First-principles data

## Ni3CuAl2 [P4/mmm]
DFT (LDA) results
atomic volume: 11.0 Å³/atom

## rock-salt TiN [Fm-3m], Al substituting for Ti, 1 in 16
LAK results
N(E) within ~0.4 eV of EF: 0.377 states/eV per atom

## RuCoNi2(10-10) surface [R-3m], 5.1 Å thick film
DFT (r2SCAN) results
remark: doubtful
work function: 4.64 eV

## ScZnIn2, thin (001)-oriented layer, approximately 7 Å in thickness, {0001}-oriented in the parent hexagonal frame, mercury in place of the outermost indium
HISS+SOC results
work function: 4.05 eV

## Hf3NbRh12 [Im-3m]
PET-OMAD-S (machine-learned potential) results
Hill shear modulus: 118.4 GPa
aggregate Young's modulus Y (VRH): 302.9 GPa
ω_max(Γ) of the simulation cell: 213.3 cm⁻¹
energy of mixing ΔE_mix (reference states: NbRh3 and HfRh3, both in space group Pm-3m): -6.733 meV atom⁻¹
Poisson's ratio νH in the Hill approximation: 0.279
longitudinal wave velocity of the polycrystalline aggregate: 5.399 km s⁻¹

## Ru3Cu8 [C2/m], substitutional Ag impurity at the Ru site (Ag_Ru) (next to 11 Cu and 1 Ru), on 1 of 9 sublattice sites
DFT (LDA) results
N(E) within ~0.4 eV of EF: 0.961 states/eV per atom

## Ag3SiTe4(100) surface [I-42m], 9.2 Å thick film
DFT (r2SCAN) results
average distance from each atom to its closest neighbor: 2.648 Å
separation of the film's two opposite outermost atomic planes: 8.738 Å
shortest interatomic contact: 2.549 Å

## YWN3(010) surface [C2/m], 3.6 Å thick film
HSE12s results
remark: doubtful: it includes the strain energy of another functional's geometry
specific surface energy: 1.13 J m-2

## SrMg2Au [Cmcm]
MACE-MPA-0 (machine-learned potential) results
bulk elastic modulus: 29 GPa

## Fe5Ga [Cmmm]
DFT (PBEsol) results
remark: without LO-TO splitting
highest phonon wavenumber at q = 0 (without LO–TO splitting): 318 cm⁻¹

## L10 manganese aluminum, substitutional Pd impurity at the Al site (Pd_Al), on 1 of 16 sublattice sites
DFT (r2SCAN) results
substitution energy E_sub: -0.03 eV

## Mg3CdZn2O6 [Pmm2], Cu substituting for Zn (site 1 of 2), 1 in 8
DFT (PBEsol) results
substitution energy E_sub: 2.61 eV

## UPdSn [P63/mmc]
HISS results
net magnetic moment μ: 1.01 μB per atom

## Hf6SnC [R-3]
DFT (PBEsol) results
remark: without LO-TO splitting
highest phonon wavenumber at q = 0 (without LO–TO splitting): 615 cm⁻¹

## CeH2P2O6, substitutional La impurity at the Ce site (La_Ce) in a sheet, on 1 of 4 sublattice sites
GAM results
work function: 6.83 eV

## MgTiZn [P4/nmm]
DFT (r2SCAN) results
lattice constant a: 3.182 Å
unit cell dimension c: 10.37 Å
ρ_calc: 4.352 g/cm³
average distance from each atom to its closest neighbor: 2.746 Å
shortest interatomic contact: 2.705 Å

## hafnium lead carbide MAX phase, substitutional P impurity at the C site (P_C), on 1 of 8 sublattice sites
optB86b-vdW results
N(E) within ~0.4 eV of EF: 0.404 states/eV per atom

## RbCl3 [P-1], (100) surface, 22.0 Å film
DFT (r2SCAN) results
VBM depth below vacuum: 7.12 eV

## Mg2Sc3Ag3 [P-1]
DFT (r2SCAN) results
N(E) within ~0.4 eV of EF: 0.758 states/eV per atom

## hafnium germanate [C2/c], substitutional Pb impurity at the Hf site (Pb_Hf), on 1 of 4 sublattice sites
DFT (r2SCAN) results
lattice constant a: 6.888 Å
cell length b: 10.64 Å
unit cell dimension c: 4.868 Å
⟨d⟩ from the doped site to its 8 NNs: 2.269 Å
relative change in volume per atom: 2.378 %

## SrCa6Mg2 [P4/mmm], substitutional Cd impurity at the Ca site (Cd_Ca) (site 2 of 3), on 1 of 24 sublattice sites
DFT (PBEsol) results
N(E) within ~0.4 eV of EF: 1.099 states/eV per atom

## LaRhSiN [P4/nmm], (100) surface, 7.9 Å film
r²SCAN+SOC results
specific surface energy: 1.60 J m-2

## Cr23C6 [Fm-3m], substitutional vanadium impurity at the Cr site (12-fold site), on 1 of 23 sublattice sites
DFT (LDA) results
remark: doubtful: it includes the strain energy of another functional's geometry
substitution energy E_sub: -0.21 eV

## cubic Rb3Bi
MS-PBEl results
remark: doubtful: it includes the strain energy of another functional's geometry
ΔEf: -0.28 eV atom⁻¹